Computed values

| formula | system | method | remark | Zn 2p binding energy relative to the average for zinc in the defect-free film [eV] |
|---|---|---|---|---|
| a-InGaZnO₄ (cooling rate 3 K/ps) | Zn atom (with a share of the trapped electrons; neighbours O at 1.94, 2.06 and 2.15 Å; nearest metal Ga at 2.44 Å; 1.74 Å from the defect) at an O vacancy (charge 0; the missing O was bonded to 1 In, 1 Ga and 2 Zn; nearest metals Zn at 1.7 Å, Ga at 1.8 Å, Zn at 2.3 Å, In at 2.4 Å and Zn at 2.9 Å) | HSE06 ΔSCF on r2SCAN geometries | not checked against measurements; a learned potential made the glass | 0.15 |